First-principles data

A pair made of a Sc atom occupying a Hf lattice site and a Ta atom occupying a Hf lattice site in baddeleyite-type HfO2 (charge -1, spin 1/2, about C1 symmetry, nucleus: Hf with 7 O at 2.01 to 2.27 Å, 4.01 Å from the atom with the most spin) was studied in DFT-HSE06 (remark: hardly checked against measurements for such a metal; the isotropic part lacks core polarization), where its hafnium-177 hyperfine interaction tensor eigenvalue closest to zero equals 4.76 MHz, its hafnium-177 hyperfine interaction tensor eigenvalue with the middle absolute value equals 4.90 MHz and its ¹⁷⁷Hf principal hyperfine coupling constant (largest in magnitude) equals 5.81 MHz.